{"compound": "AgBO2", "space_group": "I-42d", "system": "(110) surface, 4.9 Å film", "method": "DFT-PBEsol", "electron affinity [eV]": 4.03}
{"compound": "zinc silicate (Zn2SiO4)", "space_group": "I-42d", "system": "Be-for-Si substitution (BeSi), 1 in 6", "measured": "undoped Zn2SiO4 (willemite, R-3): band gap = 5.4 eV", "method": "DD-r²SCANH", "calculated widest gap near the Fermi level [eV]": 2.651, "calculated gap between filled and empty levels [eV]": 2.541, "net spin moment of the cell [μB]": 2, "largest spin moment on one atom [μB]": 0.433}
{"compound": "NbVAl6", "space_group": "P4/mmm", "system": "neutral Al vacancy defect (Va_Al) (next to 8 Al and 4 V), 32-atom cell", "method": "DFT-r2SCAN", "density of states within about 0.4 eV of the Fermi level [states/eV per atom]": 0.381}
{"compound": "Ga2AlSb3", "space_group": "P6_3mc", "method": "DFT-r2SCAN", "calculated smallest direct gap [eV]": 0.589}
{"compound": "Ru4Ni3(001) surface", "space_group": "C2/m", "system": "15.2 Å film", "method": "DFT-r2SCAN", "density of states within about 0.2 eV of the Fermi level [states/eV per atom]": 1.095}
{"compound": "6R-TaS2", "space_group": "R3m", "system": "Hf substituting for Ta (site 1 of 2), 1 in 8", "method": "HISS", "remark": "doubtful: the cells may differ in a second way, such as a distortion that only some of them made, so their differences needn't come from the stated change", "density of states within about 0.4 eV of the Fermi level [states/eV per atom]": 0.318}
{"compound": "Mg2Ga3AlO8", "space_group": "C2/m", "system": "neutral O vacancy defect (VO) (next to 2 Ga and 2 Mg), 28-atom cell, from the pure elements", "method": "DFT-r2SCAN", "formation energy [eV]": 5.47}
{"compound": "Li4YLu3Pt4Ge4", "space_group": "P-43m", "method": "MGGAC", "hole mass (harmonic mean over directions) [m_e]": 0.199}